We ran LDA+U on face-centered cubic thulium and found that its magnetic moment per atom is 1.1 μB/atom. Experiment gives Tm (P63/mmc) a saturation moment per atom of 7.12 μB (observed saturation moment).

When the (1 0 0) Nb<sub>6</sub>WPd surface [No. 139] (9.2 Å thick) is calculated with HSE, the density of states within about 0.2 eV of the Fermi energy is 0.853 states/eV per atom.